Computed values

Formula	Symmetry	Case	Functional	Remark	Result
MgZn3Se4	P-43m	Sn on Se's site, an ordered alloy	hybrid DFT (HSE06)	a charge may not be stable; the host's gap may be too narrow	(+3/+2) level relative to the valence band maximum 0.79 eV; (+3/+2) level's depth below the conduction band minimum 1.85 eV; (+2/+1) level relative to the valence band maximum 0.92 eV; (+2/+1) level's depth below the conduction band minimum 1.72 eV; (+1/0) level relative to the valence band maximum 1.16 eV; (+1/0) level's depth below the conduction band minimum 1.48 eV
one additional Mg atom in an amorphous borosilicate network with four B atoms per 15 Si atoms	-	defect charge +1, E_F at mid-gap, mean over cells (lowest-energy site in each)	DFT (r2SCAN)	not checked against measurements; the glass is a bond-switching model	dissolution energy relative to bulk Mg 0.69 eV; formation energy with μ_Mg set to the energy of an isolated Mg atom -1.02 eV
MgSe8Zn7	#216	interstitial Fe, ordered phase of the alloy	hybrid DFT (HSE06)	a lower state may be missing; less sure for a partly filled d or f shell; the host's gap may be too narrow; this method missed its lab check	(+2/+1) level relative to the valence band maximum 1.29 eV; (+2/+1) level's depth below the conduction band minimum 1.21 eV
Ta2Si	I4/mcm	free-standing 1.76 nm thick (101) film, 27 atomic layers, both faces Ta-terminated and cut 0.34 Å above the next Si layer, 300 K, current along [1-1-1]	PBEsol + non-self-consistent spin-orbit coupling on rescaled r2SCAN geometries	not checked against measurements	Sharvin conductance per unit width with E_F shifted by -0.2 eV 4.99 G₀/nm; Sharvin conductance per unit width with E_F shifted by -0.1 eV 4.94 G₀/nm; Sharvin conductance per unit width with E_F shifted by +0.1 eV 4.57 G₀/nm; Sharvin conductance per unit width with E_F shifted by +0.2 eV 5.23 G₀/nm
surface step AlF* + H* → Al* + HF* on the Al/Ru-terminated RuAl(110) surface	-	-	rev-vdW-DF2	-	TS Al···F distance (bond cleavage) 2.85 Å; length of the forming F-H bond in the transition state 0.97 Å; magnitude of the TS imaginary frequency with the slab atoms held fixed 26 cm^-1; transition-state net Bader charge of the adsorbate 0.92 e; ZPE correction to E_a,fwd 0.05 eV
α-quartz GeO2	P3121	P on Ge's site next to Y on Ge's site, in its lowest form at each charge	DFT (r2SCAN)	not checked against measurements	algebraically smallest eigenvalue of P_ij, the elastic dipole tensor, in the 0 charge state (positive if the crystal expands) -1.2 eV; intermediate eigenvalue of the elastic dipole tensor in charge state 0 (positive for lattice expansion) 3.4 eV; largest principal value of the elastic dipole tensor in charge state 0 (positive for lattice expansion) 8.8 eV
MoO2Br on Si-precovered (17.7 nm⁻²), Si-terminated Mo3Si(110)	-	surface cell area 1.35 nm²	optB88-vdW//rev-vdW-DF2	the same calculation in rev-vdW-DF2 missed its lab check on clean surfaces; the surface itself rearranges; the search may have missed a lower arrangement of the layer; the clean surface was searched harder than the layer	E_ads − E_ads(clean surface), positive if weaker 0.51 eV
(2×2)-O/Ir(111) (¼ ML, fcc hollow) after adsorption of 23.6 F per nm²	-	1.02 nm² surface cell	r2SCAN+rVV10	a rebuilt layer, which a real surface needn't reach; from a provisional projection	average F–Ir ICOHP of added F bonded to 1 Ir -4.90 eV; average covalent bond order ICOBI between F and Ir for newly added F bonded to 1 Ir 0.61
GaSb	-	Ga vacancy next to a Sb vacancy, charge -2, atom: Ga with 3 Sb at 2.61 to 2.62 Å, 3.2 Å from the defect	DFT (r2SCAN)	-	net Bader charge on Ga in the ground state 0.31 e; Bader charge difference Δq of Ga (defective minus pristine crystal) 0.00 e
CoCl2* → CoCl* + Cl* on Co-precovered Al/Co-terminated CoAl(110) (17.6 Co/nm²)	-	surface cell area 0.91 nm²	optB88-vdW//rev-vdW-DF2	the same calculation in rev-vdW-DF2 missed its lab check on clean surfaces' barriers; the barrier may be too high, as the path starts above the reactants' lowest state; the clean surface's value is doubtful	change in apparent activation energy relative to the clean surface, both measured from the gas phase -0.55 eV
interstitial O near the interface of amorphous HfO2 on amorphous In3GaZn2O8	-	4.3 Å into the amorphous In3GaZn2O8 from interface 2, bonded to 1 In + 2 O at charge +2, bonded to 3 In + 1 Zn at charge -2	HISS	one site in one model; not converged with the cell's size; its depth differs with its charge; the same calculation in HSE06 missed its lab check	effective correlation energy U (negative for negative-U behavior), charge state +1 -0.80 eV
beta-Ga2O3	-	N dopant on an O site next to an O vacancy, 3-fold Ga-coordinated O site (mean distance 1.91 Å) and 4-fold Ga-coordinated O site (mean distance 2.01 Å), total magnetic moment 0 μB for q = +1 and 1 μB for q = 0, metastable configuration for q = +1	HISS	one charge is never the lowest (negative U)	configuration-coordinate difference ΔQ between the q = +1 and q = 0 equilibrium geometries 8.52 amu^½ Å; maximum ionic displacement between the +1 and 0 charge states 0.96 Å